h-BN, defect pair of Si substituting for B and C substituting for B, at the measured lattice, charge +1, spin 1/2, about C1 symmetry, nucleus: B with 3 N at 1.41 to 1.51 Å, 2.62 Å from the atom with the most spin
functional: HSE
remark: in a test radical the isotropic part was over 25% off the all-electron value
isotropic component of the boron-11 hyperfine interaction: -2.35 MHz
¹¹B anisotropic hyperfine constant b (A∥ = a + 2b): -0.61 MHz